First-principles data

Ti5RhPd4 (P4/mmm), Ti-site Hf (site 3 of 3), 1 in every 20 substituted; GGA-PBEsol; substitution energy 0.09 eV
CdCN2 (R-3m), Cd-site Sn, 1 in every 8 substituted; GGA-PBEsol; substitution energy 0.63 eV
YB6 (Pm-3m), Ti substituting for Y, 1 in 8; r²SCAN (remark: doubtful: it includes the strain energy of another functional's geometry); substitution energy 2.99 eV
KTaN2 (I-42d), N-site O, 1 in every 16 substituted; r²SCAN; substitution energy -1.15 eV
AlB2-type NbB2 (P6/mmm), Mg substituting for Nb, 1 in 8; PET-MAD-S 1.6 (machine-learned potential); substitution energy 1.00 eV
palmierite-type Sr3V2O8, Sr-site Rb (6-fold site), 1 in every 12 substituted; optPBE-vdW (remark: doubtful: it includes the strain energy of another functional's geometry); substitution energy 5.18 eV
AuInSn (P4_2/mmc), Sn-site Al, 1 in every 8 substituted; optB88-vdW (remark: doubtful: it includes the strain energy of another functional's geometry); substitution energy -0.40 eV
Mg3SnSe4 (I-42m), Pb substituting for Sn, 1 in 5; AM05 (remark: doubtful: it includes the strain energy of another functional's geometry); substitution energy -0.40 eV
TaW2Mo (P4/mmm), Ta-site Hf, 1 in every 8 substituted; HSE; substitution energy 0.73 eV
ordered In0.375Ga0.625P0.25As0.75 (Cm), As-site Bi (site 2 of 6), 1 in every 18 substituted; GGA-PBEsol; substitution energy 0.94 eV
Pd3Cu4 (R-3), Zn substituting for Cu (next to 8 Cu), 1 in 16; WC (remark: doubtful: it includes the strain energy of another functional's geometry); substitution energy -0.82 eV
NiAl3 (Pnma), Sn substituting for Ni, 1 in 8; BEEF-vdW (remark: doubtful: it includes the strain energy of another functional's geometry); substitution energy 3.67 eV
IrRh3 (I4/mmm), Mn substituting for Rh (site 1 of 2), 1 in 24; SevenNet-0 (machine-learned potential); substitution energy 0.05 eV
Au7In6Sn2 (R3), Ge substituting for Sn (10-fold site), 1 in 4; GGA-PBEsol; substitution energy 0.15 eV
β-MoSi2, Si-site Ru, 1 in every 18 substituted; r²SCAN; substitution energy 2.00 eV
Zr2InN (P6_3/mmc), N-site C, 1 in every 8 substituted; r²SCAN; substitution energy 1.26 eV
pyrochlore Lu2Sn2O7, Lu-site Cd, 1 in every 8 substituted; MACE-MPA-0 (machine-learned potential); substitution energy 7.16 eV
ordered Ga0.5Al0.5As0.25Sb0.75 (Pm), As-site S (next to 1 Al and 3 Ga), 1 in every 4 substituted; rev-vdW-DF2 (remark: doubtful: it includes the strain energy of another functional's geometry); substitution energy -0.11 eV
BaZnPb (P6_3/mmc), Zn-site Mg, 1 in every 8 substituted; HSE (remark: doubtful: it includes the strain energy of another functional's geometry); substitution energy 0.02 eV
ordered NbAs0.5P0.5 (C2), Nb-site Zr (site 3 of 5), 1 in every 16 substituted; PET-OMAD-S (machine-learned potential); substitution energy -0.60 eV
hexagonal GaTe (P63/mmc), Be substituting for Ga, 1 in 16; rVV10; substitution energy 0.61 eV
B-Ta2O5, Ta-site Ir, 1 in every 8 substituted; r2SCAN+D3(BJ)-ATM; substitution energy 9.03 eV
Cr23C6 (Fm-3m), Cr-site Rh (3-fold site), 1 in every 23 substituted; GGA-PBEsol; substitution energy 0.96 eV
KTaO3 (Pm-3m), K-site Cd, 1 in every 8 substituted; vdW-DF3-opt2 (remark: doubtful: it includes the strain energy of another functional's geometry); substitution energy 3.74 eV